Computed values

CrRh4Zn3 (P4/mmm)
functional: DFT (r2SCAN)
states at the Fermi level per eV per atom of its element (Cr 3d): 0.48
states at the Fermi level per eV per atom of its element (Rh 4d): 0.46
states at the Fermi level per eV per atom of its element (Zn 3d): 0.015

Ba$_2$CeO$_6$W (P-1)
functional: r2SCAN+U
electrons per atom (filled shells, W 5d): 3.2
band centre from the valence band top (filled shells, W 5d): -5.91 eV
electrons per atom (filled shells, O 2p): 5.0
band centre from the valence band top (filled shells, O 2p): -4.69 eV

Mg$_2$Pt$_9$W (P4/mmm)
functional: DFT (r2SCAN)
remark: metallic, and in good metals electrons carry most of the heat
bulk over shear modulus: 2.28
longitudinal sound speed: 4.48 km/s
transverse sound speed: 2.36 km/s
mean sound speed: 2.63 km/s
Debye temperature: 317 K
minimum lattice thermal conductivity: 0.83 W/(m K)

Al$_2$Ba$_3$Zn$_4$ (C2/m)
functional: DFT (r2SCAN)
absorption of a small sphere in water (400 to 700 nm): 20 μm²/μm³
absorption of a small sphere in water (700 to 1350 nm): 5.9 μm²/μm³

La2Mg2Zn15 (R-3m)
functional: DFT (r2SCAN)
permittivity at 633 nm (ε1): -11
permittivity at 633 nm (ε2): 36

Br$_2$Cl$_2$CuRb$_2$ (Cmce)
functional: r2SCAN+U+rVV10
nearest neighbours (Cu–Cl): 2.26 Å
nearest neighbours (Cu–Br): 2.53 Å
nearest neighbours (Rb–Cl): 3.34 Å

Ca$_3$S$_8$ScY$_3$ (R-3m)
functional: DFT (r2SCAN)
absorption of a small sphere in water (400 to 700 nm): 2.7 μm²/μm³
absorption of a small sphere in water (700 to 1350 nm): 26 μm²/μm³

AgAl$_3$Ge$_2$Mg$_3$ (P-62m)
functional: DFT (r2SCAN)
shear modulus: 39.2 GPa
Young's modulus: 100 GPa
Poisson ratio: 0.28
density: 4.14 g/cm³
hydrostatic bulk modulus: 74.6 GPa
universal anisotropy index: 0.18